DFT results

| Formula | System | Functional | Remark | Result |
|---|---|---|---|---|
| Sn-doped antipolar o-ZrO<sub>2</sub> (Pbca) with Sn on 6.25% of cation sites and 1.56% of O sites vacant without charge compensation | stress-free, one quasi-random Zr30Sn2O63 cell | r2SCAN+rVV10 | - | effective coordination number of Sn 6.3; mean bond length of tin atoms 2.221 Å; effective coordination number of Zr 6.8; mean bond length of zirconium atoms 2.147 Å; effective coordination number of O 3.4; mean bond length of oxygen atoms 2.147 Å |
| antipolar orthorhombic (Pbca) ZrO<sub>2</sub> doped with 3.12 cat.% Sn | stress-free, one quasi-random Zr31SnO64 cell | r2SCAN+rVV10 | - | effective coordination number of Sn 6.9; mean bond length of tin atoms 2.132 Å; effective coordination number of Zr 6.8; mean bond length of zirconium atoms 2.150 Å; effective coordination number of O 3.5; mean bond length of oxygen atoms 2.147 Å |
| anatase TiO<sub>2</sub> with 1 Ti replaced by Sn in a supercell of 8 formula units | stress-free, space group P-42m | r2SCAN+rVV10 | not checked against measurements | effective coordination number of Sn 6; maximum deviation of tin from its ideal crystallographic position 0.00 Å; maximum deviation of oxygen from its ideal crystallographic position 0.10 Å |
| tetragonal HfO<sub>2</sub>:Sn (P42/nmc, Sn at 3.12% of cations) | stress-free, one quasi-random Hf31SnO64 cell | r2SCAN+rVV10 | - | effective coordination number of Sn 5.4; mean bond length of tin atoms 2.054 Å; effective coordination number of Hf 6.6; mean bond length of hafnium atoms 2.138 Å; effective coordination number of O 3.3; mean bond length of oxygen atoms 2.135 Å |
| Sn-doped m-HfO<sub>2</sub> (P21/c), 6.25 cat% Sn | clamped to the polar phase's (001) plane at +2% biaxial strain, in its own lowest orientation, one quasi-random Hf30Sn2O64 cell | r2SCAN+rVV10 | - | effective coordination number of Sn 6.3; mean bond length of tin atoms 2.100 Å; effective coordination number of Hf 6.7; mean bond length of hafnium atoms 2.123 Å; effective coordination number of O 3.4; mean bond length of oxygen atoms 2.124 Å |
| perovskite-type BaSnO<sub>3</sub> | (001) film at +1% biaxial strain, space group P4/mmm | r2SCAN+rVV10 | not checked against measurements | effective coordination number of Sn 6; maximum deviation of tin from its ideal crystallographic position 0.00 Å; maximum deviation of oxygen from its ideal crystallographic position 0.00 Å |
| monoclinic (P21/c) ZrO2 with Sn on 3.12% of the cation sites and uncompensated vacancies on 1.56% of the O sites | stress-free, one quasi-random Zr31SnO63 cell | r2SCAN+rVV10 | - | effective coordination number of Sn 5.2; mean bond length of tin atoms 2.267 Å; effective coordination number of Zr 6.7; mean bond length of zirconium atoms 2.140 Å; effective coordination number of O 3.4; mean bond length of oxygen atoms 2.142 Å |
| monoclinic P21/c ZrO<sub>2</sub> with 3.12% Sn substitution on the cation sublattice and 3.12% uncompensated vacancies on the O sublattice | stress-free, one quasi-random Zr31SnO62 cell | r2SCAN+rVV10 | - | effective coordination number of Sn 2.2; mean bond length of tin atoms 2.287 Å; effective coordination number of Zr 6.6; mean bond length of zirconium atoms 2.138 Å; effective coordination number of O 3.4; mean bond length of oxygen atoms 2.140 Å |
| antipolar orthorhombic (Pbca) ZrO2 with Sn on 18.8% of the cation sites | stress-free, one quasi-random Zr26Sn6O64 cell | r2SCAN+rVV10 | - | effective coordination number of Sn 6.8; mean bond length of tin atoms 2.132 Å; effective coordination number of Zr 6.8; mean bond length of zirconium atoms 2.149 Å; effective coordination number of O 3.5; mean bond length of oxygen atoms 2.144 Å |
| polar orthorhombic (Pca21) Hf<sub>0.5</sub>Zr<sub>0.5</sub>O<sub>2</sub> with Sn on 6.25% of the cation sites | stress-free, one quasi-random Hf15Zr15Sn2O64 cell | r2SCAN+rVV10 | - | effective coordination number of Sn 6.5; mean bond length of tin atoms 2.115 Å; effective coordination number of Hf 6.8; mean bond length of hafnium atoms 2.132 Å; effective coordination number of Zr 6.8; mean bond length of zirconium atoms 2.145 Å |
| Sn-doped antipolar o-HfO<sub>2</sub> (Pbca) with Sn on 6.25% of cation sites and 3.12% of O sites vacant without charge compensation | stress-free, one quasi-random Hf30Sn2O62 cell | r2SCAN+rVV10 | - | effective coordination number of Sn 4.9; mean bond length of tin atoms 2.274 Å; effective coordination number of Hf 6.7; mean bond length of hafnium atoms 2.128 Å; effective coordination number of O 3.4; mean bond length of oxygen atoms 2.131 Å |
| rutile TiO<sub>2</sub>–SnO<sub>2</sub> with (110) superlattice ordering | 2 and 2 cation planes in turn, stress-free, space group P-1 | r2SCAN+rVV10 | not checked against measurements | effective coordination number of Sn 6; maximum deviation of tin from its ideal crystallographic position 0.06 Å; maximum deviation of oxygen from its ideal crystallographic position 0.12 Å |
| perovskite CaTiO3 with 6 Sn for Ti in 8 formula units | one quasi-random cell, stress-free, space group P21 | r2SCAN+rVV10 | not checked against measurements | effective coordination number of Sn 6; maximum deviation of tin from its ideal crystallographic position 0.02 Å; avg. bond distance for Ti 1.961 Å; shortest Ti–ligand distance 1.863 Å; effective coordination number of Ti 5.7; maximum deviation of titanium from its ideal crystallographic position 0.10 Å |
| Sn-doped t-Hf<sub>0.5</sub>Zr<sub>0.5</sub>O<sub>2</sub> (P42/nmc) with 6.25% cation substitution and 1.56% of O sites vacant, the vacancies left uncompensated | stress-free, one quasi-random Hf15Zr15Sn2O63 cell | r2SCAN+rVV10 | - | effective coordination number of Sn 4.8; mean bond length of tin atoms 2.115 Å; effective coordination number of Hf 6.4; mean bond length of hafnium atoms 2.128 Å; effective coordination number of Zr 6.5; mean bond length of zirconium atoms 2.146 Å |